According to PET-MAD-S 1.6 (machine-learned potential), Cd6ZnBa (P4/mmm) has a B0 of 41 GPa.
At the r2SCAN level, Ir10VNb (C2/m) (constrained to the ZrNbIr10 lattice) shows a B0 of 286 GPa.